DFT results

formula; symmetry; functional; formation energy [eV per atom]; experiment
CdMgCa₄Sb₄; Cm; r2SCAN+rVV10; -1.0; -
EuNaPO₄; P3̄m1; r²SCAN; -2.8; -
chalcopyrite GaInP₂; -; r2SCAN+rVV10; -0.4; -
PbTl₄O₃; R3m; r²SCAN; -0.7; -
V₂Fe₃Tl₃O₁₁; P1; r²SCAN; -1.8; -
Mn₃Na₄H₂S₆; Cm; r²SCAN; -1.0; -
NaOCN (sodium cyanate); P2₁3; PBE; -0.9; -
CdGeI₄; C2/m; r2SCAN+D4; -0.5; -
WCl₃ (tungsten trichloride); R3̄; r2SCAN+U; -1.1; -
ZnNi₄La; P6̄m2; r²SCAN; -0.3; -
Cs₂SbAs₂; Fmmm; r²SCAN; -0.6; -
MnBaGe; Amm2; r²SCAN; -0.5; -
CoKO₂; P4/mmm; r2SCAN+U; -1.2; -
Mo₂TiN₃; P6₃/mmc; PBE; -0.7; -
tetragonal lithium indate; -; r²SCAN; -1.9; -
TcMnBa₂O₆; Fm3̄m; r2SCAN+U; -2.5; -
LuAu2Cd; Fm-3m; r²SCAN; -0.7; -
Si₁₆Sb₈As₃₀Te₉; P3̄; r2SCAN+rVV10; -0.1; -
CoCl₂ (cobalt dichloride); Imma; r2SCAN+rVV10; -1.1; CoCl2 (CdCl2 type, R-3m): formation enthalpy -313 kJ/mol, or -1.08 eV/atom
Mn₂Ca₃As₂F₄; I4/mmm; r²SCAN; -2.7; -
NbSiP; P4/nmm; r²SCAN; -0.7; -
GaSc₂CaC; P4/mmm; r²SCAN; -0.4; -
PtTl₂F₆; P3̄m1; r2SCAN+rVV10; -1.9; -
TlRb₃F₆; Fm3̄m; r2SCAN0; -2.6; -
Nb₂ZrI₆; P1̄; r2SCAN+D4; -0.7; -
CdPrSb₂; P4/nmm; r2SCAN+rVV10; -0.7; -
Au₂CuRb₃S₃; P2₁/m; r2SCAN+rVV10; -0.8; -
TlCuMgSe2; I-4m2; PBEsol; -0.6; -
CoGeO₃ (cobalt metagermanate); R3c; r2SCAN+U; -1.6; -
ScNa₃I₂Br₄; C2/c; r2SCAN+rVV10; -1.7; -
SnGa₂Br₈; C2/m; rev-vdW-DF2; -0.8; -
double perovskite OsLuBa₂O₆; -; r²SCAN; -2.8; -